{"formula": "amorphous InGaZnO4 (cooled at 3 K/ps)", "case": "O atom (bonded to 1 In and 2 Ga at 1.84 to 2.18 Å), defect-free, quenched sample 3", "xc": "HSE06 on r2SCAN geometries", "remark": "such values missed their lab check; a learned potential made the glass", "¹⁷O C_Q [MHz]": 5.65}